Computed values

PBE+D3(BJ) gives C substituting for N (next to 1 Ge and 2 Si) in GeSi5N8 (space group I-4) (1 in 16) (remark: doubtful: it includes the strain energy of another functional's geometry) a substitution energy of 2.97 eV. DFT-PBEsol gives the (110) surface of B2 caesium hydride (d_slab = 8.2 Å) (remark: doubtful: it includes the strain energy of another functional's geometry) a surface energy σ of 0.20 J/m². DFT-PBE predicts that the Zn(Ga) defect in CuAu-ordered In0.5Ga0.5Sb (space group P-4m2) (1/8 substitution) has an a-axis length of 4.520 Å, a lattice constant c of 6.482 Å, a mean distance between the dopant and its 4 nearest neighbours of 2.684 Å and a relative change in mean atomic volume of -0.405 %. HSE06@PBE gives ordered Sn0.5Si0.5O2 (space group P21/c) a calculated bandgap energy of 3.98 eV. optB88-vdW gives the neutral Te(i) defect in NbWS2Te2 (space group P-6m2) (24-site supercell) a DOS within ~0.4 eV of EF of 0.424 states/eV per atom. DFT-PBE gives Al2CoRu (space group P4/mmm) a mean atomic volume of 12.7 Å^3/atom. DFT-PBE predicts that a sheet of Si4H (with Cl for the outermost H) has an E_vac − E_VBM of 5.75 eV. DFT (r2SCAN) gives the neutral Vac(Na) defect in sodium rhenate(VII) (space group C2/c) (24-atom supercell, elemental reference states) an E_f of 6.29 eV. DFT-PBEsol gives the (110) surface of ordered Sn0.5Ge0.5 (space group F-43m) (film thickness: 8.8 Å, termination: H) a calculated direct gap Eg,dir of 0.555 eV. MACE-MPA-0 (machine-learned potential) gives Zr2AuSe4 (space group Fd-3m) a formation energy per atom of -1.04 eV atom⁻¹. DFT (LDA) predicts that the neutral Vac(P) defect in wurtzite aluminum monophosphide (space group P63mc) (Al-rich limit, 36-atom supercell) (remark: doubtful: it includes the strain energy of another functional's geometry) has an E_f of 3.06 eV. When the (110) surface of GaAs (F-43m) is measured, the ionisation energy is 5.5 eV (zinc blende, single crystal, (110) face, cleaved in UHV). PBE+D3(BJ) gives the (110) surface of zinc-blende GaAs (space group F-43m) (14.2 Å film) an E_vac − E_VBM of 4.89 eV. DFT (LDA) predicts that Si2CGe (space group R3m) has a DOS within ~0.4 eV of EF of 0.262 states/eV per atom. MACE-MPA-0+D3(BJ) (machine-learned potential) predicts that ordered Al0.5In0.25Ga0.25Te0.25Se0.75 (space group Cm) has a mean atomic volume of 27.1 Å^3/atom. DFT-PBEsol predicts that the (100) surface of Ga4AlBi5 (space group Imm2) (4.5 Å film) has a calculated bandgap energy of 0.67 eV. DFT (r2SCAN) gives hexagonal tungsten silicide (space group P6222) a calculated occupied-unoccupied gap of 0.125 eV. DFT (r2SCAN) predicts that the neutral Vac(Si) defect in ThSiS (space group I4/mmm) (30-site supercell) has a DOS within ~0.4 eV of EF of 0.244 states/eV per atom. PBE+D3 predicts that a two-dimensional crystal of berndtite (stannic sulfide) (space group P-3m1) (thickness of 3 layers) has a conduction-band effective mass of 0.38 m_0. DFT-PBE predicts that ordered Mg0.5Zn0.5Se (space group P-4m2) has a largest normal-mode wavenumber at the simulation cell's Brillouin-zone center of 294.1 1/cm and a mixing energy relative to ZnSe and MgSe in the F-43m structure of 13.15 meV/atom. DFT (r2SCAN) predicts that Rb2SnClI5 (space group I4mm) has a calculated bandgap energy of 0.62 eV. RPBE predicts that the (010) surface of ordered AlP0.6As0.4 (space group Imm2) (d_slab = 9.8 Å) has a calculated bandgap energy of 0.99 eV. rigid-ion Morse (force field) predicts that Co2Cr3FeO8 (space group R-3m) (remark: not the ground state) has a vt (polycrystal) of 3.772 km s⁻¹ and a θD from elastic constants of 574.8 K. DFT-PBE predicts that the (11-20) surface of ordered Cd0.5Hg0.5Te (space group P3m1) (d_slab = 6.9 Å) has a calculated direct gap Eg,dir of 1.516 eV. DFT-PBE gives lanthanum sesquioxide (space group P6/mmm) an a-axis length of 6.367 Å and a lattice constant c of 3.285 Å.